We ran LDA on a 5-layer stack of MoS2 in AbA BcB CaC AbA CaC stacking (stacking order: bottom → top, anions: uppercase) (remark: not checked against measurements) and found that its perpendicular separation of neighbouring atomic planes across the gap between layers 1 and 2 from the bottom is 2.889 Å, its perpendicular separation of neighbouring atomic planes across the gap between layers 2 and 3 from the bottom is 2.898 Å, its perpendicular separation of neighbouring atomic planes across the gap between layers 3 and 4 from the bottom is 2.898 Å and its perpendicular separation of neighbouring atomic planes across the gap between layers 4 and 5 from the bottom is 2.889 Å. When Sb on Zr's site in ZrO2 [Pca21] is calculated with G₀W₀@r2SCAN + r2SCAN relaxation energies (remark: the host's gap may be too narrow; not converged with the cell's size; not checked against measurements), the E(+/−) - E_VBM is 3.21 eV. When the gas-phase dissociation Sn(SMe)4⁻ → Sn(SMe)3 + SMe⁻ is calculated with ωB97M-V//ωB97X-D3(BJ) (remark: not checked against measurements), the energy of dissociation at 0 K is 2.14 eV. When an unsupported (110) film with a thickness of 1.9 nm, made of cubic ruthenium aluminide [Pm-3m] (9 atomic layers thick, top surface covered by an ordered fluorine overlayer at 7.9 atoms nm⁻², T = 300 K, current ∥ [1-10]) is calculated with PBEsol on rescaled r2SCAN geometries (remark: not checked against measurements), the Sharvin conductance per unit width with EF shifted by -0.2 eV is 22.6 G₀/nm, the Sharvin conductance per unit width with EF shifted by -0.1 eV is 20.9 G₀/nm, the Sharvin conductance per unit width with EF shifted by +0.1 eV is 18.1 G₀/nm and the Sharvin conductance per unit width with EF shifted by +0.2 eV is 15.8 G₀/nm. We ran rev-vdW-DF2 on the band of the C-C stretch of CH bonded to two C and Ru (mixed with the bend of CH bonded to two C and Ru; the 3rd highest in wavenumber of 4 such; one mode per cell) at the reacting site after the step aniline → NHPh* + H* (aniline dissociates at a bond to H) on bare Ru(0001) (1.0 nm² cell) (remark: such values missed their lab check in r2SCAN+rVV10; the product may have lower forms) and found that its harmonic vibrational frequency is 965 cm⁻¹. When the reaction Hf(NMe2)4 → Hf(NMe2)3* + NMe2* (Hf(NMe2)4 = tetrakis(dimethylamido)hafnium) at a full inhibitor layer of p-toluidine (bound by toluidine → C7H8N* + ½ H2; 2.0 per nm²) on clean (110) surface of tungsten (cell footprint 1.48 nm², gas pressure set to 10 Pa) is calculated with transition-state theory on r2SCAN+rVV10 (remark: not checked against measurements; an unconfirmed saddle; the inhibitors move aside, over an unknown barrier; with estimated vibrations), the base-10 logarithm of the Arrhenius A factor for reaction from the adsorbed precursor state in s⁻¹ at 250 °C is 8.2 and the log10 of the forward rate constant from the adsorbed state (s⁻¹) at 250 °C is -13.1. When the reaction of SiH₃-NHSiH₃ (H-rich nitride or polysilazane model cluster) with liquid water to break the Si–N bond (associative mechanism, in pure water, 3 extra water molecules treated explicitly) is calculated with ωB97M-V/SMD//B3LYP-D4 (remark: this method missed its lab check; ωB97M-V's Si-N barriers are far below those from measured etch rates), the Gibbs energy of activation at 25 °C taken as the largest increase from the reactants or any preceding minimum is 99.1 kJ mol⁻¹ and the log₁₀(k_TST/s⁻¹) per bond (pure H₂O, 25 °C) is -4.6. We ran ωB97M-V/SMD//B3LYP-D4 with no outer waters on the aqueous conversion of [Ga(C2H2O2S)(H2O)4]⁺ (octahedral, singlet, ligand bound by 1 carboxyl O and 1 thiol S) to [Ga(C2H2O2S)(H2O)3]⁺ (trigonal bipyramidal, singlet, ligand bound by 1 carboxyl O and 1 thiol S) (balanced by liquid water; ligand, in any protonation state: thioglycolate) (remark: not checked against measurements) and found that its Gibbs energy change under standard-state conditions at 25 °C is 6.6 kJ mol⁻¹. When V_N–Hᵢ in h-boron nitride [P6₃/mmc] (at the measured lattice, charge +1, spin 1/2, about Cs symmetry, nucleus: B with 3 N at 1.43 to 1.47 Å, 2.43 Å from the atom with the most spin, mean of 2 alike) is calculated with HSE06 (remark: this charge is never the stable one), the e²qQ/h for ¹¹B is 3.63 MHz, the η is 0.27, the spin-up minus spin-down electron count in the atom's Voronoi cell is 0.011 electrons, the spin-up minus spin-down s occupation in the atom's PAW sphere is 0.003 electrons and the PAW-sphere p spin population of the atom is 0.008 electrons. We ran RPBE on rescaled rev-vdW-DF2 geometries on Cl in place of one Ni atom in the top plane of the ferromagnetic Ni(111) surface (chlorine relaxes away from the ideal site) (remark: the same calculation in rev-vdW-DF2 missed its lab check on pure metals; metastable, as the impurity lies lower away from the site) and found that its E_sub (Cl from HCl(g) − ½ H₂(g), Ni to FM bulk Ni) is -0.03 eV and its ΔE_seg (this site minus the equivalent site at 4.0 Å depth) is -3.52 eV. When the WO₂(HPO₄)(OH)₂(H₂O)²⁻ ion in water solution (distorted octahedral, singlet, ligand bound by 1 phosphoryl O, protonated at phosphoryl O; ligand, in any protonation state: phosphate) is calculated with B3LYP-D4/C-PCM with no outer waters, the r(O–H) for the most positive H is 0.969 Å, the ZPE is 223.7 kJ mol⁻¹ and the tungsten coordination number (CN) is 6. We ran ωB97M-V//ωB97X-D3(BJ) on the gas-phase dissociation Zr(OtBu)4⁺ → Zr(OtBu)3 + OtBu⁺ (rearranged) (remark: not checked against measurements) and found that its energy of dissociation at 0 K is 2.36 eV.